Computed values

Compound; Symmetry; Theory; Remark; Result; experiment
InSb; Pa-3; r2SCAN+rVV10; -; "density 6.24 g/cm³; energy above competing phases 71 meV/atom; cohesive energy 2.85 eV/atom; states at Fermi level 0.03 per eV per atom"; "InSb (zinc blende, F-43m): density = 5.789 g/cm³; InSb (zincblende, F-43m): cohesive energy = 2.8 eV per atom"
MnSr2Na2Te4; P42/mmc; r²SCAN; -; volume 33.1 Å³/atom; -
ScPt2BiO8; C2/m; r²SCAN; -; "density 8.90 g/cm³; energy above competing phases 131 meV/atom; cohesive energy 4.69 eV/atom"; -
PtCu2Cl6; C2/m; r2SCAN+rVV10; the magnetic order is undecided; "largest atomic moment 0.57 μB; magnetisation 0.00 T; lead of parallel spins over the best other order -2 meV per magnetic atom"; -
CrTmO3; Pnma; GGA-PBE; -; "shear modulus 96.8 GPa; Young's modulus 249 GPa"; -
Eu2NBr; R-3m; r²SCAN; the magnetic order is undecided; net magnetic moment 3.50 μB/atom; -
MgAlO5P; C2/m; r²SCAN; -; formation energy -2.92 eV/atom; MgAlO5P (phase not stated): formation enthalpy = -3.102 eV/atom
TcNaO3; Pnma; GGA-PBEsol; -; volume 11.0 Å³/atom; -
RhCoNb6; Pm-3; GGA-PBE; -; net magnetic moment 0.00 μB/atom; -
PdKO; Cmme; vdW-DF3-opt2; the magnetic order is undecided; "largest atomic moment 0.07 μB; magnetisation 0.04 T; size of the spin polarisation at Fermi level 39 %; lead of parallel spins over the best other order 2 meV per magnetic atom"; -
Ru4Cu3O12; Im-3; r²SCAN; -; "density 6.61 g/cm³; energy above competing phases -6 meV/atom; cohesive energy 4.75 eV/atom; states at Fermi level 0.25 per eV per atom"; -
Be2MgH6; Ibam; HSE; -; computed least direct gap 6.28 eV; -